Formula  System  Functional  Remark  Result
amorphous HfO2 film on a monolayer of WSe2  O atom (bonded to 3 Hf at 1.98 to 2.24 Å; 2.0 Å from the defect's centre; 1.4 Å into the amorphous HfO2 from the interface) at an O vacancy (charge +2; 1.5 Å into the amorphous HfO2 from the interface) in a stack  HSE06 ΔSCF on HSE06+D3(BJ) geometries  atoms' shifts narrowly missed their lab check; one small model of the interface; includes a wider rearrangement of the stack  O 1s core-level shift relative to the same atom in the defect-free structure 1.61 eV
non-crystalline SiO2 layer over a non-crystalline InGaZnO4 underlayer  added O atom (bonded to 3 In at 2.08 to 2.20 Å and 1 Zn at 2.09 Å; 3.6 Å into the amorphous InGaZnO4 from the interface) at interstitial O (charge -2; 3.6 Å into the amorphous InGaZnO4 from the interface) in a stack  HSE06 ΔSCF  atoms' shifts narrowly missed their lab check; one small model of the interface; includes a wider rearrangement of the stack  ΔBE(O 1s) vs. the interior mean of defect-free amorphous InGaZnO4 -1.60 eV
C-type (bixbyite) In2O3(111) without adsorbates  O atom (bonded to Mo) of intact adsorbed MoO2Cl2, θ = 0.56 nm⁻²  r²SCAN ΔSCF on r²SCAN+rVV10 geometries  not checked against measurements; at best metastable, as a reacted form is lower; less sure, as electrons probably drifted into a level that the hole pulls down  O 1s XPS chemical shift referenced to the O atom bonded to Mo in the free MoO2Cl2 molecule -1.81 eV; screening contribution to the O 1s binding energy shift with respect to O bound to Mo in gaseous MoO2Cl2 -1.57 eV
silanol-terminated SiO2 (α-cristobalite, (101) face) with 4.9 single ≡Si–OH sites per nm²  O atom (in C3H9O5Si; bonded to O and C) of the adsorbed product of the step O-SiMe(OMe)2* + O3 → O-Si(OMe)2(OOOMe)* (earlier: SiMe(OMe)3 binds at O-H and loses OMe as MeOH), θ = 0.61 nm⁻²  HSE06 ΔSCF on r²SCAN+rVV10 geometries  not checked against measurements; the product may have lower forms; less sure, as electrons probably drifted into a level that the hole pulls down  BE(O 1s) − BE(O 1s, O bonded to O in O3 gas) -1.67 eV
bromellite (beryllium monoxide)  V_O-H_i pair, charge -3, atom: O with 3 Be at 1.52 to 1.57 Å, 2.1 Å from the defect  r²SCAN ΔSCF  such values missed their lab check  ΔEB(O 1s) relative to the perfect crystal -3.37 eV; initial-state contribution to the O 1s core-level shift relative to the perfect crystal -3.30 eV; screening contribution to the O 1s binding-energy shift with respect to the pristine crystal -0.07 eV
amorphous In-Zn-O with In:Zn = 5:1  O atom (neighbours In at 2.17 Å (which has 5 O), In at 2.20 Å (5 O), In at 2.29 Å (5 O), In at 2.45 Å (5 O); 2.4 Å from the defect) at an O vacancy (charge +2; the missing O was bonded to 3 In; nearest metals In at 2.5 Å, In at 2.6 Å, In at 2.6 Å, In at 3.4 Å and In at 3.4 Å)  HSE06 ΔSCF on r²SCAN geometries  not checked against measurements; a learned potential made the glass; without the cell's charged background, about 0.2 eV higher per unit of positive charge  core-electron binding energy shift ΔCEBE of O 1s from the O mean in the defect-free film 0.77 eV
amorphous multicomponent oxide with In, Ga and Zn cations in a mole ratio of 2:3:1  O atom (of a hydroxyl; neighbours Ga at 1.90 Å (which has 4 O), In at 2.25 Å (6 O), Zn at 2.25 Å (5 O); H at 0.970 Å; 0.97 Å from the defect) at an O vacancy holding two H (charge +2; as one H on metal and a hydroxyl; the missing O was bonded to 1 In, 2 Ga and 1 Zn; nearest metals Ga at 1.8 Å, Ga at 2.3 Å, In at 2.4 Å, Zn at 2.8 Å and Ga at 3.4 Å)  HSE06 ΔSCF on r²SCAN geometries  a learned potential made the glass; without the cell's charged background, about 0.2 eV higher per unit of positive charge  core-electron binding energy shift ΔCEBE of O 1s from the O mean in the defect-free film 2.42 eV
non-crystalline Al2O3 layer over a non-crystalline SiO2 underlayer  O atom (bonded to 2 Si at 1.60 to 1.61 Å with an angle of 150°; 2.4 Å from the defect's centre; 6.4 Å into the amorphous SiO2 from the other interface) at an O vacancy (charge 0; 5.9 Å into the amorphous SiO2 from the interface) in a stack  HSE06 ΔSCF  atoms' shifts narrowly missed their lab check; one small model of the interface  O 1s core-level shift relative to the same atom in the defect-free structure -0.28 eV
amorphous In-Ga-Zn oxide (In:Ga:Zn = 1:3:6)  O atom (neighbours Ga at 1.84 Å (which has 4 O), Zn at 1.84 Å (3 O), Ga at 1.87 Å (4 O); 3.2 Å from the defect) at an O vacancy (charge +2; the missing O was bonded to 2 Ga and 1 Zn; nearest metals Ga at 1.8 Å, Zn at 1.9 Å, Ga at 2.7 Å, In at 3.1 Å and Zn at 3.1 Å)  r²SCAN ΔSCF  not checked against measurements; a learned potential made the glass; without the cell's charged background, about 0.2 eV higher per unit of positive charge  core-electron binding energy shift ΔCEBE of O 1s from the O mean in the defect-free film 0.77 eV
Cu2O(111) (clean surface)  O atom (in CH3O3S; bonded to S; one of 2 alike) of reacted MeSO3H (split into CH3O3S (on Cu) and H (on O)), θ = 0.81 nm⁻²  r²SCAN ΔSCF on r²SCAN+rVV10 geometries  not checked against measurements; another termination may be more stable; the surface is metastable, as it has a lower form; includes a rearrangement of the slab; other products may be lower  O 1s binding energy shift relative to O bonded to S in gas-phase methanesulfonic acid -1.77 eV; initial-state part of the O 1s shift (relative to O bonded to S in gaseous MeSO3H) 0.15 eV; final-state (screening) part of the O 1s shift (relative to O bonded to S in gaseous MeSO3H) -1.92 eV
Al2O3/Ge(001)  O atom (bonded to 4 Al at 1.79 to 2.08 Å; 2.5 Å from the defect's centre; 2.9 Å into the amorphous Al2O3 from the interface) at an O vacancy (charge +2; 3.5 Å into the amorphous Al2O3 from the interface) in a stack  PBEsol ΔSCF on HSE06 geometries  atoms' shifts narrowly missed their lab check; one small model of the interface; includes a wider rearrangement of the stack  ΔBE(O 1s) vs. the interior mean of defect-free amorphous Al2O3 1.28 eV; initial-state part of ΔEB(O 1s) w.r.t. the mean EB of interior sites in amorphous Al2O3 with the defect absent 1.42 eV; total minus initial-state O 1s BE shift, both measured from the mean line inside the amorphous Al2O3 with the defect absent -0.14 eV
non-crystalline HfO2 layer over a non-crystalline SiO2 underlayer  O atom (bonded to 1 Si at 1.62 Å and 1 Hf at 1.98 Å with an angle of 130°; 2.4 Å from the defect's centre; 1.5 Å into the amorphous SiO2 from the interface) at interstitial H (charge -1; 1.5 Å into the amorphous SiO2 from the interface) in a stack  PBEsol ΔSCF on HSE06 geometries  atoms' shifts narrowly missed their lab check; one small model of the interface  O 1s core-level shift relative to the same atom in the defect-free structure -2.35 eV; initial-state contribution to the O 1s core-level shift relative to the same atom without the defect -2.15 eV; O 1s chemical shift due to final-state effects, relative to the same atom in the defect-free system -0.20 eV